First-principles data

According to transition-state theory with Eckart tunneling on ωB97M-V//ωB97X-D3(BJ), NbF5 + SiH2Cl2 → NbClF4 + SiH2ClF (gas-phase ligand exchange) (remark: not checked against measurements) has a high-pressure-limit log₁₀(reaction efficiency per collision) at 100 °C of -10.9, a high-pressure-limit log₁₀(reaction efficiency per collision) at 200 °C of -9.7, a high-pressure-limit log₁₀(reaction efficiency per collision) at 300 °C of -8.9 and a high-pressure-limit log₁₀(reaction efficiency per collision) at 400 °C of -8.3.
At the transition-state theory with Eckart tunneling on ωB97M-V//ωB97X-D3(BJ) level, the gas-phase protolysis CoCp2 + HCl → CoCpCl + CpH (remark: this method missed its lab check on rates; a lower saddle may exist; needs a change of spin, so may be far slower; a path in another spin may be far faster) shows a log10 of the reaction probability per collision (100 °C, doublet path, high-pressure limit) of -18.7, a log10 of the reaction probability per collision (200 °C, doublet path, high-pressure limit) of -15.5, a log10 of the reaction probability per collision (300 °C, doublet path, high-pressure limit) of -13.5 and a log10 of the reaction probability per collision (400 °C, doublet path, high-pressure limit) of -12.1.
According to transition-state theory with Eckart tunneling on ωB97M-V//ωB97X-D3(BJ), the gas-phase reaction Al(CH3CH(CH3)O)(CH3)2 + Si(OH)(CH3)(OSiH3)2 → Al(OSi(CH3)(OSiH3)2)(CH3CH(CH3)O)(CH3) + CH4 (second reactant: a molecular model of a silanol beside a methyl; surface modeled: a low-k organosilicate) (remark: not checked against measurements; overstated, as the saddle lies below the reactants) has a high-pressure-limit log₁₀(reaction efficiency per collision) at 100 °C of -4.0, a high-pressure-limit log₁₀(reaction efficiency per collision) at 200 °C of -5.1, a high-pressure-limit log₁₀(reaction efficiency per collision) at 300 °C of -5.8 and a high-pressure-limit log₁₀(reaction efficiency per collision) at 400 °C of -6.2.
According to transition-state theory on r2SCAN+rVV10, the reaction MoO2Cl2 → MoO2Cl* + Cl* at a full inhibitor layer of butanethiol (bound by BuSH → C4H9* + S* + ½ H2; 2.7 per nm²), less one molecule per cell, on bare W(110) surface (1.48 nm² surface unit cell, gas-phase pressure of 10 Pa) (remark: not checked against measurements; an upper limit; with estimated vibrations) has a log10 of the reactive sticking coefficient at 400 °C of 0.0.
According to transition-state theory on rev-vdW-DF2//r2SCAN+rVV10, the reaction O-H* + Ru(EtCp)2 → O-Ru(EtCp)* + EtCpH (Ru(EtCp)2 = bis(ethylcyclopentadienyl)ruthenium) at a full inhibitor layer of ethanol (bound by EtOH + OH* → C2H5O* + H2O; 5.4 per nm²), less one molecule per cell, on a-Al2O3 (7.2 OH/nm²) (1.11 nm² surface unit cell, gas-phase pressure of 10 Pa) (remark: not checked against measurements; no saddle was found; one patch of a glass that a learned potential made; the products lie above the transition state; the slab has a lower form; with estimated vibrations) has a log10 of the reactive sticking coefficient at 250 °C of -24.7.
At the transition-state theory on rev-vdW-DF2//r2SCAN+rVV10 level, the reaction [C4H7O]* + Mo(PhEt)2 → [C4H7O]Mo(PhEt)* + PhEt (Mo(PhEt)2 = bis(ethylbenzene)molybdenum) at a full inhibitor layer of butanal (bound by butanal → C4H7O* + ½ H2; 5.6 per nm²) on pristine (100) surface of TiN (1.78 nm² surface unit cell, gas-phase pressure of 10 Pa) (remark: not checked against measurements; a higher saddle may lie on the way; from a constrained structure, not a true saddle; with estimated vibrations) shows a log10 of the reactive sticking coefficient at 250 °C of -47.5.
At the transition-state theory on r2SCAN+rVV10 level, the reaction O-H* + Zr(NMe2)4 → O-Zr(NMe2)3* + HNMe2 (Zr(NMe2)4 = tetrakis(dimethylamido)zirconium) on a-HfO2 (6.7 OH/nm²) (1.19 nm² surface unit cell, gas-phase pressure of 10 Pa) (remark: this method missed its lab check on sticking probabilities; an upper limit; no saddle was found; one patch of a glass that a learned potential made; with estimated vibrations) shows a log10 of the reactive sticking coefficient at 250 °C of 0.0.
At the transition-state theory with Eckart tunneling on ωB97M-V//ωB97X-D3(BJ) level, the gas-phase reaction Hf(CH3O)3Cp + SiF(OH)(OSiH3)2 → Hf(OSiF(OSiH3)2)(CH3O)2Cp + CH3OH (second reactant: a molecular model of a silanol beside a fluoride; surface modeled: silica) (remark: not checked against measurements; overstated, as the saddle lies below the reactants) shows a high-pressure-limit log₁₀(reaction efficiency per collision) at 100 °C of -2.6, a high-pressure-limit log₁₀(reaction efficiency per collision) at 200 °C of -4.0, a high-pressure-limit log₁₀(reaction efficiency per collision) at 300 °C of -4.9 and a high-pressure-limit log₁₀(reaction efficiency per collision) at 400 °C of -5.5.